DFT results

SCAN+rVV10 gives a (110)-oriented surface of Mg2 Ti1 Zr1 (space group #99) (10.5 Å film) an electronic density of states near the Fermi level (within about 0.2 eV) of 1.124 states/eV per atom.